Simulation summary

With r2SCAN molecular dynamics, we obtain for the recoil ejection of Cu from the surface of F-modified Cu(111) (9.1 F nm⁻² added to the bare surface) (outward normal recoil of Cu (9 Cu-Cu, 2 Cu-F surface bonds, depth 1.33 Å below the top atom), cell area 0.66 nm², 0 K) (remark: this method missed its lab check on differences between elements' cohesive energies; may be off, as the trajectory didn't conserve energy well; it probably has to squeeze past another atom; from the kinematics of one elastic head-on hit from behind, so not a sputtering threshold) a min. He ion impact energy for threshold recoil of 26.1 eV, a min. Ne ion impact energy for threshold recoil of 7.96 eV, a min. Ar ion impact energy for threshold recoil of 6.14 eV, a min. Kr ion impact energy for threshold recoil of 5.94 eV, a min. Xe ion impact energy for threshold recoil of 6.63 eV and a critical electron-beam energy for recoil ejection of 147 keV.